DFT results

star-C4 adsorbed on Rh(111), star-C4: three bare carbon atoms around a fourth
functional: RPBE//rev-vdW-DF2
remark: the same calculation in rev-vdW-DF2 missed its lab check
energy of formation from CH₄(g) and H₂(g): 8.49 eV

N on O's site in amorphous In-Ga-Zn oxide (In:Ga:Zn = 5:1:6), at an O site originally bonded to Ga at 1.83 Å, Zn at 1.90 Å, In at 2.20 Å, Fermi level at the conduction band minimum, against ½N2 and ½O2
functional: HISS
remark: a learned potential made the glass; not checked against measurements, and a related check on crystals missed; a single hole may be bound too weakly; one site in one model
E_form, charge state 0: 4.18 eV

nitrogen substituting for oxygen in amorphous indium gallium zinc oxide (In:Ga:Zn = 1:2:1), mean over sites, Fermi level at the conduction band minimum, against ½N2 and ½O2
functional: DD-PBE0
remark: a learned potential made the glass; not checked against measurements, and a related check on crystals missed; a single hole may be bound too weakly
E_form, charge state 0: 4.62 eV

Mo((CH₃)₃CN) adsorbate on the Mo(110) slab
functional: r²SCAN+rVV10//rev-vdW-DF2
remark: the same calculation in rev-vdW-DF2 missed its lab check; a bond is so stretched that an adsorbate may be little more than its pieces; a ligand is bound by another atom than usual
energy of formation from Mo(s), CH₄(g), NH₃(g) and H₂(g): 2.15 eV

W((CH3)3CN)(N(CH3)2) adsorbed on Si-terminated tetragonal WSi2(112)
functional: RPBE//rev-vdW-DF2
remark: the same calculation in rev-vdW-DF2 missed its lab check
energy of formation from W(s), CH₄(g), NH₃(g) and H₂(g): 5.27 eV

Cl interstitial in amorphous In-Ga-O (In:Ga = 1:2), at a site where it rests at charge -1 as a chloride ion, with Cl bonded to Ga at 2.38 Å, In at 2.55 Å, In at 2.75 Å, Fermi level at the conduction band minimum, against ½Cl2
functional: HSE06
remark: a learned potential made the glass; not checked against measurements; one site in one model; includes a lasting rearrangement of the glass
E_form, charge state -1: -0.52 eV

adsorbed CHCHCHCHCH on the Si-terminated (011) facet of PtSi (axes chosen so that b < a < c)
functional: optB88-vdW//rev-vdW-DF2
remark: the same calculation in rev-vdW-DF2 missed its lab check
energy of formation from CH₄(g) and H₂(g): 4.97 eV

vacant O site near the boundary between non-crystalline HfO₂ and non-crystalline Al₂O₃, 0.5 Å into the amorphous HfO2 from interface 2, at a site bonded to 1 Al + 3 Hf, Fermi level at the VBM of amorphous HfO2, against O2 molecules
functional: HISS
remark: one site in one model; not converged with the cell's size; not checked against measurements
E_form(q = -2): 16.42 eV

AlHF adsorbed on the (110) facet of Al₃Ta with Al as the terminating layer
functional: optB88-vdW//rev-vdW-DF2
remark: the same calculation in rev-vdW-DF2 missed its lab check
energy of formation from Al(s) and HF(g): -2.03 eV

adsorbed C₂H₅ on the Si-terminated (011) facet of IrSi (axes chosen so that b < a < c)
functional: RPBE//rev-vdW-DF2
remark: the same calculation in rev-vdW-DF2 missed its lab check
energy of formation from CH₄(g) and H₂(g): 0.99 eV

Ti(cyclo[CCHCHCHCH]) adsorbed on Si/Ti-terminated C54-TiSi2(131) (axes a < b < c)
functional: RPBE//rev-vdW-DF2
remark: the same calculation in rev-vdW-DF2 missed its lab check
E_form (ref. Ti(s), CH₄(g), H₂(g)): 5.54 eV

fluorine substituting for oxygen in amorphous indium gallium zinc oxide (In:Ga:Zn = 3:1:1), at an O site originally bonded to Zn at 1.96 Å, Zn at 2.06 Å, In at 2.08 Å, Zn at 2.14 Å, Fermi level at the conduction band minimum, against ½F2 and ½O2
functional: HISS
remark: a learned potential made the glass; not checked against measurements; one site in one model
E_form, charge state +1: -1.21 eV

O-site Cl dopant in a-InGaZnO₄ (3 K/ps quench), at an O site originally bonded to Zn at 1.99 Å, In at 2.03 Å, In at 2.05 Å, Fermi level at the conduction band minimum, against ½Cl2 and ½O2
functional: r2SCAN
remark: a learned potential made the glass; not checked against measurements; one site in one model
E_form, charge state +1: 0.92 eV

F interstitial in amorphous In-Ga-O (In:Ga = 1:5), at a site where it rests at charge -1 as a fluoride ion, with F bonded to In at 2.15 Å, In at 2.30 Å, Fermi level at the conduction band minimum, against ½F2
functional: HSE06
remark: a learned potential made the glass; not checked against measurements; one site in one model
E_form, charge state -1: -2.92 eV

Al(N(CH3)2)(CH3) adsorbed on Al-terminated Al3Ti(110)
functional: RPBE//rev-vdW-DF2
remark: the same calculation in rev-vdW-DF2 missed its lab check
energy of formation from Al(s), CH₄(g), NH₃(g) and H₂(g): 1.86 eV

V_O near the Al₂O₃/GaN(0001) interface, 3.1 Å into the amorphous Al2O3 from interface 1, the Ga face, (0001), of GaN against Al2O3, at a site bonded to 3 Al, Fermi level at the VBM of GaN, against O2 molecules
functional: r2SCAN
remark: one site in one model; not checked against measurements
E_form(q = +1): 4.50 eV
E_form(q = 0): 6.46 eV

PF/β-Mo₂N(001) (mixed Mo/N termination)
functional: RPBE//rev-vdW-DF2
remark: the same calculation in rev-vdW-DF2 missed its lab check; some starts fell apart, so it may be short-lived
E_f [HF(g)/PH₃(g)/H₂(g) reference]: -2.10 eV

CH₂OH* on Al/Ir-terminated IrAl(110)
functional: RPBE//rev-vdW-DF2
remark: the same calculation in rev-vdW-DF2 missed its lab check
E_f [CH₄(g)/H₂O(g)/H₂(g) reference]: 1.47 eV

interstitial H near the Si(001)/Si₃N₄ interface, 0.5 Å into the Si from interface 1, bonded to 1 N at charge +1, bonded to 2 Si at charge -1, Fermi level at the VBM of Si, against H2 molecules
functional: HISS
remark: one site in one model; the H stays a proton, with its electrons on the stack's own atoms; not checked against measurements
E_form(q = 0): 1.03 eV

adsorbate cyclo[C(CHCH)CHCHCHCH] on a CoAl(110) slab with Al and Co both in the terminating layer
functional: RPBE//rev-vdW-DF2
remark: the same calculation in rev-vdW-DF2 missed its lab check
energy of formation from CH₄(g) and H₂(g): 9.02 eV

interstitial-type O defect near the boundary of a SiO₂ layer on Si₃N₄, 2.9 Å into the amorphous Si3N4 from interface 1, bonded to 2 Si at charge +1, bonded to 2 Si at charge -2, Fermi level at the VBM of amorphous Si3N4, against O2 molecules
functional: HSE06
remark: one site in one model; not checked against measurements
E_form(q = -2): 2.72 eV

F interstitial in amorphous In-Zn-O (In:Zn = 1:2), at a site where it rests at charge -1 as a fluoride ion, with F bonded to Zn at 2.03 Å, In at 2.33 Å, In at 2.36 Å, Fermi level at the conduction band minimum, against ½F2
functional: HISS
remark: a learned potential made the glass; not checked against measurements; one site in one model
E_form, charge state -1: -3.55 eV

CH2N adsorbed on Si-terminated ZrSi2(021) (axes c < a < b)
functional: rev-vdW-DF2
remark: this method missed its lab check
E_f [CH₄(g)/NH₃(g)/H₂(g) reference]: 0.62 eV

cyclo[CCCH₂CH₂CCCH₂CH₂](ads) on Ir(211)
functional: optB88-vdW//rev-vdW-DF2
remark: the same calculation in rev-vdW-DF2 missed its lab check
energy of formation from CH₄(g) and H₂(g): 6.66 eV

F_O defect in a-Ga-Zn-O (Ga/Zn = 5/1), at an O site originally bonded to Ga at 1.85 Å, Ga at 1.85 Å, Ga at 1.89 Å, Fermi level at the conduction band minimum, against ½F2 and ½O2
functional: HISS
remark: a learned potential made the glass; not checked against measurements; one site in one model; a lower form of another sort isn't counted
E_form, charge state +1: 1.21 eV

Si vacancy defect near the (001) Si/Si₄O₅N₂ interface, 3.3 Å into the Si from interface 2, at a site bonded to 4 Si, Fermi level at the VBM of Si, against Si
functional: HISS
remark: one site in one model; includes a wider rearrangement of the stack; not checked against measurements
E_form(q = -2): 6.14 eV

interstitial oxygen in amorphous indium gallium zinc oxide (In:Ga:Zn = 1:3:6), at a site where it rests at charge 0 as a peroxide ion, with O bonded to Ga at 1.88 Å, Zn at 2.04 Å, and O bonded to Ga at 1.99 Å, Zn at 2.00 Å, Fermi level at the conduction band minimum, against ½O2
functional: DD-PBE0
remark: a learned potential made the glass; not checked against measurements, and a related check on crystals missed; one site in one model
E_form, charge state 0: 1.22 eV
E_form, charge state -2: -1.83 eV

CH₂ adsorbed on the Al-terminated (100) face of RuAl after preadsorption of 5.6 CH₃ species per nm², 1.07 nm² cell
functional: optB88-vdW//rev-vdW-DF2
remark: the same calculation in rev-vdW-DF2 missed its lab check on clean surfaces
energy of formation from CH₄(g) and H₂(g): 1.33 eV
shift in adsorption energy vs. the clean surface (positive if weaker): 0.36 eV

O interstitial in amorphous In-Ga-O (In:Ga = 1:1), at a site where it rests at charge 0 as a peroxide ion, with O bonded to In at 2.17 Å, In at 2.19 Å, and O bonded to Ga at 1.96 Å, Ga at 2.20 Å, In at 2.29 Å, Fermi level at the conduction band minimum, against ½O2
functional: r2SCAN
remark: a learned potential made the glass; not checked against measurements, and a related check on crystals missed; one site in one model
E_form, charge state 0: 0.91 eV
E_form, charge state -2: -0.83 eV

CHNH_ads on tungsten (110)
functional: RPBE//rev-vdW-DF2
remark: the same calculation in rev-vdW-DF2 missed its lab check
E_f [CH₄(g)/NH₃(g)/H₂(g) reference]: 0.49 eV

Ti(CH3CH(CH3)O)(NH3) adsorbed on N/Ti-terminated TiN(100)
functional: RPBE//rev-vdW-DF2
remark: the same calculation in rev-vdW-DF2 missed its lab check
formation energy with Ti(s), CH₄(g), H₂O(g), NH₃(g) and H₂(g) as reference species: 2.45 eV

nitrogen substituting for oxygen in amorphous indium gallium zinc oxide (In:Ga:Zn = 10:1:1), at an O site originally bonded to In at 2.11 Å, In at 2.18 Å, In at 2.20 Å, In at 2.44 Å, Fermi level at the conduction band minimum, against ½N2 and ½O2
functional: HSE06
remark: a learned potential made the glass; not checked against measurements, and a related check on crystals missed; one site in one model
E_form, charge state +1: 4.49 eV
E_form, charge state -1: 4.26 eV